{"formula": "InGaZnO4 (amorphous, low density, 5.24 g/cm³)", "case": "O atom (bonded to 2 Ga and 1 Zn; 3.54 Å from the defect) at an O vacancy holding one H (charge -1; as H on metal; the missing O was bonded to 1 In and 2 Zn; nearest metals Zn at 1.9 Å, In at 2.4 Å, Zn at 2.8 Å, Ga at 3.2 Å and Ga at 3.4 Å)", "xc": "HSE06 on r2SCAN geometries", "remark": "such values missed their lab check; a learned potential made the glass; metals trap two of the electrons, and in HSE06 such forms are almost never as stable as charge +1", "¹⁷O quadrupole coupling C_Q (eQV_zz/h) [MHz]": 5.58}